First-principles data

Task: estimate the MACE-MPA-0 (machine-learned potential) result for Mo2 Ta5 in C2/m.
Answer: lowest zone-center optical phonon frequency (negative if imaginary) 90.41 cm^-1

Q: What does SevenNet-l3i5 (machine-learned potential) give for N5 Ta2 V3 in P$\bar{6}$m2?
A: The lowest zone-center optical phonon frequency (negative if imaginary) is 29.11 cm^-1.

Q: What does PET-OMat-S (machine-learned potential) give for Au1 Cs3 K2 P2 in R$\bar{3}$m?
A: The lowest zone-center optical phonon frequency (negative if imaginary) is 22.97 cm^-1.

Q: What does PET-OMat-S (machine-learned potential) give for TaPd2Ni in I4/mmm?
A: The lowest zone-center optical phonon frequency (negative if imaginary) is 129.6 cm^-1.